DFT results

r2SCAN + spin-orbit coupling predicts that hexagonal KAcTe2 in #194 has a valence-band spin splitting Δv of 0.00 meV, a valence-band spin-splitting coefficient α of 0.00 eV Å, a magnitude of the conduction-band spin splitting of 0.00 meV and a CB spin-splitting coefficient α of 0.00 eV Å. r2SCAN + spin-orbit coupling gives CaCuScTe3 in Cmcm a valence-band spin splitting Δv of 0.00 meV, a valence-band spin-splitting coefficient α of 0.00 eV Å, a magnitude of the conduction-band spin splitting of 0.00 meV and a CB spin-splitting coefficient α of 0.00 eV Å.